DFT results

Compound & System & Theory & Remark & Result \\
\hline
underdense amorphous InGaZnO$_4$ of density 4.75 g/cm³ & Zn atom (bonded to 4 O; 3.53 Å from the defect) at an O vacancy (charge +2; the missing O was bonded to 1 In, 1 Ga and 1 Zn; nearest metals In at 2.3 Å, Zn at 2.4 Å, Ga at 2.7 Å, Zn at 2.9 Å and Zn at 3.5 Å) & r2SCAN & such values missed their lab check; a learned potential made the glass; includes a lasting rearrangement of the glass & quadrupole coupling C_Q of ⁶⁷Zn -23.2 MHz; field-gradient asymmetry η 0.48 \\
reaction Al(EtCp)Cl2* → AlCl2* + (EtCp)* on Al/Ir-terminated IrAl(110) & - & r²SCAN+rVV10//rev-vdW-DF2 & the same calculation in rev-vdW-DF2 missed its lab check & activation barrier from the adsorbed reactant 0.77 eV; energy of the transition state relative to the gas-phase reactant -2.85 eV \\